Calculations on the (10-11) facet of breithauptite (nickel antimonide) (half a layer of Ni termination above Sb) with r2SCAN meta-GGA yield a tensile surface stress averaged over directions of 0.5 N/m.